compound, space group, functional, remark, formation energy [eV/atom]
Y4InGaN6, "P2/m, monoclinic", rev-vdW-DF2, doubtful: it includes the strain energy of another functional's geometry, -1.3
RuWO5, Amm2, r²SCAN, -, -1.7
Mg2HgZn5Te8, "P3m1, trigonal", PBEsol, -, -0.5
Co2AlGe2, P-3m1, BLYP, -, -0.2